First-principles data

Crystal  Symmetry  Case  Theory  Remark  Result
MgNi6As4 (magnesium nickel arsenide)  P-6m2  -  PBEsol  -  cell volume per atom 13.2 A^3/atom
PbSn2ZnS4 (lead tin zinc sulfide)  P2/m  -  PBEsol  -  cell volume per atom 22.2 A^3/atom
ordered Sn0.2Si0.8  I41/amd  in the GeSi4 lattice  GFN1-xTB (tight binding)  -  elastic modulus C44 23.85 GPa; VRH Poisson's ratio 0.383; longitudinal wave speed cL in a polycrystal 6.494 km/s; polycrystalline transverse sound velocity 2.832 km/s; Debye temperature derived from elastic moduli 337.6 K
In3S4 (indium sulfide)  Cmmm  uniaxial [010] strain of -2%  r2SCAN  -  longest S bond length in the first coordination shell 2.749 Å; average lateral strain 0.571 %
Cd4GeSiO8  P2/m  +2.4% (010) biaxial strain, out-of-plane dimension fixed  GLLB-SC  -  electron band mass 0.22 m0
titanium  R-3m  uniaxial [1-100] strain of -1.6%  AM05  -  electronic DOS in a window of about ±0.2 eV centered on the Fermi energy 1.276 states/eV per atom; mean magnitude of the group velocity on the Fermi surface 2.668 10⁵ m/s
CoN2  P21/c  on the lattice of IrN2  rVV10  -  electronic DOS in a window of about ±0.4 eV centered on the Fermi energy 0.543 states/eV per atom; spin polarization near EF -18.27 %; largest atomic spin magnetic moment 0.745 μ_B
Mn4AlC2As  P-6m2  ferromagnetically ordered  HSE06  -  net magnetic moment μ 1.53 μB/atom
Ta2AlC (tantalum aluminum carbide)  P63/mmc  under 15 GPa  r2SCAN  -  cell volume per atom 13.4 A^3/atom
YInRu2O7 (yttrium indium ruthenium oxide)  Imma  -  r2SCAN  not the ground state  cell volume per atom 11.6 A^3/atom
TiTaPt2AlCu3  Pmm2  -  HSE06  -  electronic DOS in a window of about ±0.2 eV centered on the Fermi energy 0.433 states/eV per atom
Li4Co7O16  P21  -  PBEsol+U  -  net magnetic moment μ 0.41 μB/atom